First-principles data

With PBEsol, we obtain for the (10-10) surface of wurtzite GaAs (P63mc) (14.1 Å film) a conduction band minimum below the vacuum level of 4.3 eV. Measurements on GaAs (F-43m) find an electron affinity of 4.07 eV (300 K).
Calculations on a neutral Sb vacancy in In4SbP3 (P-43m) (32-atom cell, from the pure elements) with SevenNet-l3i5 (machine-learned potential) yield an E_f of 1.8 eV.
Calculations on NiCu6 (C2/m) with MACE-MPA-0 (machine-learned potential) yield an enthalpy of formation of 0.0 eV atom⁻¹.
Calculations on HfZrTi2Si8 (Cm, monoclinic) with r2SCAN yield a cell parameter a of 7.197 Å, a unit-cell parameter b of 7.211 Å and a c-axis length of 7.321 Å.
With LDA, we obtain for CuGaAl(110) surface (F-43m, cubic) (10.1 Å film) (remark: doubtful) an electronic DOS in a window of about ±0.2 eV centered on the Fermi energy of 0.284 states/eV per atom.
Calculations on a sheet of ZrTiTe4 (P2/m) (1 layer) with PBE+D3(BJ) yield a cleavage energy Ecl of 0.6 J m-2.
With PBE, we obtain for Ni (nickel) a magnetization M of 0.6 μB per atom. As measured, it has a saturation moment per atom of 0.6 μB (fcc).
Calculations on Ni substituting for Ti in cubic SrTiO3 (Pm-3m) (1 in 7) with r2SCAN yield an energy of substitution of 8.2 eV.
With rev-vdW-DF2, we obtain for WTi3Si2Ge2 (Pm, monoclinic) an electronic DOS in a window of about ±0.4 eV centered on the Fermi energy of 0.637 states/eV per atom.
With PBEsol, we obtain for a neutral N-site vacancy in WTaN2 (P-6m2, hexagonal) (36-atom cell) an average outward displacement of the defect's nearest neighbors of -0.014 Å and a maximum host-atom displacement of 0.051 Å.
Calculations on a neutral Al-site vacancy (site 4 of 4) in kyanite (Al2SiO5) (32-atom cell, from the pure elements) with vdW-DF-cx (remark: doubtful: it includes the strain energy of another functional's geometry) yield an E_f of 12.4 eV.
Calculations on the (001) surface of Ti2Pd3 (Cmcm) (4.6 Å film) with PBEsol yield a calculated band gap of 0.0 eV.